Y2O3 (yttrium(III) oxide) [#167], (0001) facet, film thickness 7.6 Å; DFT-PBE; EA: 1.40 eV [lab value: Y2O3 (Ia-3): electron affinity = 1.84 eV]
chalcopyrite cadmium germanium arsenide(110), film thickness 4.2 Å; DFT-PBEsol; EA: 4.38 eV
GeTiO4 [P-421m], (100) surface, 6.8 Å film; DFT (LDA); EA: 6.03 eV
BiSSbSeTe, 2D form; DFT-r2SCAN; EA: 4.72 eV
zinc-blende GaP [F-43m], (110) surface, 3.8 Å film; HSE06@PBE; EA: 3.47 eV [lab value: electron affinity = 3.45 eV (single crystal, (110) face, cleaved surface, approximate preliminary value, photoemission)]
beta-GaInO3(100), film thickness 19.0 Å; DFT (LDA); EA: 5.32 eV
CdO4Sn3 [#38], 2D form, 2 ML; DFT (LDA) (remark: doubtful); EA: 4.89 eV
GaO3Sc(11-20) [#161], film thickness 5.2 Å; DFT-r2SCAN; EA: 3.34 eV
AuBr (gold monobromide) [#138], 2D form, layer number N = 1; revTPSS; EA: 3.19 eV
CdHg3Te6Zn2(010) [#8], film thickness 13.4 Å; DFT (LDA); EA: 4.04 eV
PbBrI [P3m1], sheet, 3 layers; DFT (LDA) (remark: doubtful); EA: 4.07 eV
Si2N2O (disilicon dinitride oxide) [#36], (010) facet, film thickness 11.1 Å; DFT-r2SCAN; EA: 3.10 eV
RbBSe3 [P21/c], (001) surface, 8.9 Å film; DFT-PBE; EA: 2.58 eV
In2PAs [I-42d], (110) surface, 4.2 Å film; DFT-PBEsol; EA: 3.66 eV
ZnTe [F-43m], (110) surface, 12.7 Å film; DFT (LDA); EA: 3.57 eV [lab value: ZnTe (F-43m): electron affinity = 3.5 eV (approximate value)]
diaspore (AlHO2), (010) facet, film thickness 4.3 Å; HSE06@PBE; EA: 4.13 eV
HfSe4Sn [#12], 2D form, 2 ML; vdW-DF-C09; EA: 5.33 eV
C2SiSn(11-20) [#156], film thickness 6.7 Å; DFT-PBEsol; EA: 4.27 eV
Ge4SnTe5(010) [#8], film thickness 6.3 Å; DFT-PBEsol (remark: doubtful: the cell's symmetry or starting geometry may have kept it from a lower structure); EA: 4.34 eV
GeO6Ti2(001) [#5], film thickness 11.9 Å; DFT-PBEsol; EA: 3.64 eV
S4SnTi(110) [#74], film thickness 7.5 Å; DFT-r2SCAN; EA: 5.47 eV
ZrO2 (zirconium oxide) [#29], (100) facet, film thickness 7.9 Å; vdW-DF-cx; EA: 3.57 eV [lab value: ZrO2 (phase not stated): electron affinity = 2.5 eV]
AlGaN2(11-20) [#156], film thickness 7.9 Å; DFT (LDA); EA: 3.84 eV
In3AlGa2S3Se3 [Cm], sheet, 3 layers; PBEsol+D3 (remark: doubtful); EA: 4.21 eV
lautite (CuAsS) [Pnma], (010) surface, 5.7 Å film; DFT-r2SCAN; EA: 3.98 eV
BaFPZn(100) [#129], film thickness 8.3 Å; HSE06@PBE; EA: 2.34 eV
wurtzite BP [P63mc], (10-10) surface, 5.5 Å film; HSE06@PBE; EA: 4.17 eV
GeSb2Se4(11-20) [#166], film thickness 7.7 Å; DFT-r2SCAN; EA: 4.14 eV
GaSb3Se4Te2 [#8], 2D form, layer number N = 1; DFT (LDA) (remark: doubtful); EA: 4.80 eV
NaC (sodium carbide) [#142], (110) facet, film thickness 11.9 Å; HSE06@PBE; EA: 1.45 eV
CrOCl (chromium(III) oxychloride) [#59], 2D form, layer number N = 1; PBEsol+U; EA: 5.19 eV
2H-tin(IV) sulfide [#164], 2D form, 3 ML; r2SCAN+D3(BJ); EA: 5.17 eV [lab value: SnS2 (P-3m1): electron affinity = 4.16 eV (single crystal, 300 K, slight surface contamination, possible band bending, XPS and IPES)]